DFT results

Q: What does GGA-PBE give for Ti in P6/mmm (remark: doubtful: the average over energy may be far from the value at the Fermi level itself, and can even change the other way)?
A: The density of states within about 0.2 eV of the Fermi level is 0.977 states/eV per atom.

Task: estimate the GGA-PBE result for the zirconium tungsten silicide ZrW3Si4 in Pmm2 (+4.5% shear strain between [001] and [010]).
Answer: calculated band gap 0.00 eV

Task: estimate the GGA-PBE result for YVO3 in Pm-3m (remark: not the ground state).
Answer: elastic constant C12 93.49 GPa, elastic constant C44 42.28 GPa, Poisson's ratio (Hill average) 0.337, longitudinal speed of sound in a polycrystal 6.024 km/s, transverse speed of sound in a polycrystal 2.990 km/s and elastic Debye temperature 446.9 K

Task: estimate the MACE-MPA-0+D3(BJ) (machine-learned potential) result for the magnesium zinc aluminum oxide MgZnAl4O8 in F-43m (+1.2% biaxial strain in the (001) plane).
Answer: energy relative to the unstrained cell 2.193 meV/atom and mean in-plane stress, positive in tension 3.044 GPa

Task: estimate the LDA result for the molybdenum carbide MoC in P3m1.
Answer: volume 11.4 Å³/atom

Task: estimate the LDA result for Sn2Si4C5Ge in P3m1 (remark: doubtful: it includes the strain energy of another functional's geometry).
Answer: formation energy 0.18 eV/atom

Q: What does GGA-PBEsol give for LiOs2AgO6 in R32?
A: The volume is 10.6 Å³/atom.

Q: What does GGA-PBEsol give for alpha-Zn3P2 in P42/nmc?
A: The lattice constant a is 7.982 Å, the lattice constant c is 11.21 Å, the density is 4.798 g/cm³, the mean distance to the nearest neighbour is 2.343 Å, the shortest distance from P to its first shell of neighbours is 2.317 Å and the longest distance from P to its first shell of neighbours is 2.550 Å.
As measured, Zn3P2 (P42/nmc) has a = 8.1, c = 11.45 Å (tetragonal) and a density of 4.54 g/cm³ (300 K, X-ray).

Task: estimate the GGA-PBE result for the Y-Mn-Bi compound YMnBi2 in I4/mmm (+4.5% biaxial strain in the (100) plane).
Answer: density of states within about 0.2 eV of the Fermi level 0.537 states/eV per atom, spin polarisation near the Fermi level -50.70 %, largest spin moment on one atom 3.929 μB, energy relative to the unstrained cell 25.07 meV/atom and mean in-plane stress, positive in tension 3.332 GPa

Task: estimate the GGA-PBE result for the hafnium zirconium oxide HfZrO4 in P-4m2 (at 20 GPa).
Answer: shear modulus (Hill average) 109.5 GPa, Young's modulus (Hill average) 290.1 GPa, elastic constant C11 473.1 GPa, elastic constant C12 298.8 GPa and elastic constant C13 125.5 GPa

Task: estimate the mBJ result for KMgNiO6I in P312.
Answer: net magnetic moment 0.20 μB/atom

Q: What does GGA-PBE give for the tungsten molybdenum nitride WMo3N4 in P-3m1 (-2.25% uniaxial strain along [0001])?
A: The density of states within about 0.2 eV of the Fermi level is 0.376 states/eV per atom.